Computed values

* β-Si3N4(0001) with 6.0 F and 6.0 NH per nm², surface Si atom (bonded to 3 N, and to C of the adsorbate; 1.2 Å below the adsorbate-free surface's top heavy atom) beside reacted AlEt3 (split into C4H10AlF (with F from the slab, on F) and C2H5 (on Si)), coverage 0.67 per nm²: HSE06 ΔSCF on r²SCAN+rVV10 geometries (remark: its lab check passed, but had no case like this; other products may be lower) core-level Si 2p3/2 binding energy (from the vacuum level of the adsorbate-free surface, calibrated to one measured line) 106.46 eV, core-level Si 2p3/2 binding-energy shift (relative to the substrate's own line) -0.39 eV
* TaN(001)/a-Al2O3/TaN(001) (+4.8 O/nm²), Al atom (bonded to 4 O at 1.74 to 1.84 Å; 2.0 Å from the defect's centre; 4.0 Å into the amorphous Al2O3 from the electrode's outer plane) at an O vacancy (2.0 Å into the amorphous Al2O3 from the electrode's outer plane) in a stack: LAK ΔSCF on r²SCAN geometries (remark: atoms' shifts narrowly missed their lab check; one small model of the interface; the stack has a lower, rebuilt form; includes a wider rearrangement of the stack; the oxide's binding energies are probably too high) core-level Al 2p binding energy (from the Fermi level, calibrated to one measured line) 75.57 eV